compound, symmetry, case, method, N(E) within ~0.2 eV of EF [states/eV per atom], elastic strain energy [meV/atom], mean biaxial stress (tension positive) [GPa]
W2N, "P6_3/mmc, no. 194", (10-10) in-plane biaxial strain of +1.5%, r2SCAN+SOC, 0.511, 10.52, 9.080